Computed values

formula, symmetry, system, method, remark, result
Pd3InSi4, P-62m, -, DFT (r2SCAN), -, total magnetic moment per atom 0.0 μB per atom
RbKAgO(NO3), No. 75, -, DFT (r2SCAN), -, enthalpy of formation -0.9 eV atom⁻¹
BTe, No. 164, -, r2SCAN+rVV10, -, density ρ 5.44 g/cm³; atomization energy per atom 4.27 eV atom⁻¹
CoRhZrTe6, No. 8, -, r2SCAN+rVV10, -, enthalpy of formation -0.4 eV atom⁻¹
KBa3Sr4Ta2V6O24, No. 166, "double counting: following, bands: r2scan, kelvin: 600", r2SCAN+DMFT at 600 K, -, share of the density of states projected onto magnetic ions at the poorer gap edge in dynamical mean-field theory (0 if there is no gap or a wide band sets it) 0.00 %
PtSnO4(CO2), No. 31, -, r2SCAN+rVV10, -, density ρ 6.51 g/cm³; decomposition energy (negative if stable) 46 meV atom⁻¹; atomization energy per atom 5.11 eV atom⁻¹
Sr3Er2Ru12O36, No. 6, -, DFT (r2SCAN), 4f moments left out, total magnetic moment per atom 0.0 μB per atom
LaHfO2(AsO4), P-1, -, r2SCAN+rVV10, -, enthalpy of formation -3.0 eV atom⁻¹
Mg3TiO5, No. 55, -, DFT (r2SCAN), -, volume per atom 10 A^3/atom
Cu3AgPO2, P1, -, r2SCAN+rVV10, -, density ρ 6.52 g/cm³; decomposition energy (negative if stable) 74 meV atom⁻¹; atomization energy per atom 4.35 eV atom⁻¹; density of states at the Fermi level 0.17 per eV per atom
TiTa3O6, R-3, -, r2SCAN+U+rVV10, -, volume per atom 13 A^3/atom
CuV3O8, No. 2, -, DFT (r2SCAN), -, spin-spiral energy gain over the lowest collinear state 0.0 meV per magnetic atom; relative reduction in the energy cost of a spin twist due to competing magnetic couplings 15 %; deviation from collinearity of the nearest mutually rotated spins in the spin spiral 0.00 deg; twist rate of the spin spiral 0 ° per nm
LiY2Cr3O6(CO3)2, No. 2, -, hybrid DFT (HSE06), -, "calculated smallest direct band-gap energy Eg,dir 4.81 eV"
vanadium trioxide, No. 33, -, a test of r2SCAN+U's magnetic order (no splitting calculated), not an altermagnet, average altermagnetic spin splitting (HSE06) 0.000 eV
Cu3Mo2O10, P21/c, -, r2SCAN+U, the magnetic order is undecided, total magnetic moment per atom 0.1 μB per atom
Au2RuTe3, No. 8, -, r2SCAN+rVV10, -, total magnetic moment per atom 0.0 μB per atom
Cu3Co3O8, No. 12, -, r2SCAN+U, -, enthalpy of formation -1.0 eV atom⁻¹
ordered ScIn0.5Ga0.5, No. 225, -, DFT (r2SCAN), -, enthalpy of formation -0.5 eV atom⁻¹
YMnAsTe, No. 59, -, r2SCAN+rVV10, -, volume per atom 25 A^3/atom
K2Mg3O4, No. 72, -, r2SCAN+U, -, volume per atom 15 A^3/atom
Li2NbF6, P-31m, -, hybrid DFT (HSE06), -, "calculated smallest direct band-gap energy Eg,dir 2.28 eV"
Sr2YSnN3, No. 12, -, DFT (r2SCAN), -, volume per atom 19 A^3/atom
Y3Fe2Si4, No. 38, -, DFT (r2SCAN), the magnetic order is undecided, maximum on-site magnetic moment 2.67 Bohr magnetons; volume magnetization μ0M 0.32 T; magnitude of the spin polarization at the Fermi level 8 %; energy of the lowest non-ferromagnetic order relative to the ferromagnetic state 1 meV per magnetic atom
K3BiCd2O6, No. 12, -, GW (G0W0@HSE06), -, calculated band gap 3.5 eV
Ca2Ru2O7, No. 46, -, hybrid DFT (HSE06), -, "calculated smallest direct band-gap energy Eg,dir 1.75 eV"
IrSb2O5, Pbcn, -, r2SCAN+rVV10, the magnetic order is undecided, maximum on-site magnetic moment 0.29 Bohr magnetons; volume magnetization μ0M 0.07 T; magnitude of the spin polarization at the Fermi level 64 %; energy of the lowest non-ferromagnetic order relative to the ferromagnetic state 0.0 meV per magnetic atom
Ag2HfTiO5, No. 2, -, DFT (r2SCAN), -, "calculated smallest direct band-gap energy Eg,dir 0.21 eV"
TiVN2, No. 227, -, DFT (r2SCAN), -, shear modulus of elasticity 183 GPa; tensile modulus 446 GPa
copper(II) tungstate, No. 13, -, a test of r2SCAN+U's magnetic order (no splitting calculated), not an altermagnet, average altermagnetic spin splitting (HSE06) 0.000 eV
TlFeO2, No. 4, -, r2SCAN+U, -, maximum on-site magnetic moment 3.69 Bohr magnetons; volume magnetization μ0M 0.00 T; energy of the lowest non-ferromagnetic order relative to the ferromagnetic state -282 meV per magnetic atom
Cs2TiS3 (001), No. 63, -, r2SCAN+rVV10, -, surface energy 0.3 J/m²
Cu4MoO5, No. 4, -, DFT (r2SCAN), -, volume per atom 13 A^3/atom